Calculations on an Ir contact to F-terminated diamond(110) with r2SCAN yield an interface energy per unit area of -1.80 J m-2.
Calculations on a CaPb$_3$ contact to ZnO(000$\bar{1}$) with r2SCAN yield an interface energy per unit area of -0.86 J m-2.
Calculations on a Hf$_2$Au contact to BP(001) with r2SCAN yield an interface energy per unit area of 0.80 J m-2.
Calculations on RhGa on GaAs(001) with r2SCAN yield an interface energy per unit area of 0.95 J m-2.
With r2SCAN, we obtain for an Os contact to AlGaAs$_2$(001) an interface energy per unit area of 1.95 J m-2.
With r2SCAN, we obtain for Pb on 3C-SiC(001) an interface energy per unit area of 1.90 J m-2.
Calculations on an YSb contact to CdSe(0001) with r2SCAN yield an interface energy per unit area of -1.18 J m-2.
Calculations on a NiSi$_2$ contact to GaP(001) with r2SCAN yield an interface energy per unit area of 0.37 J m-2.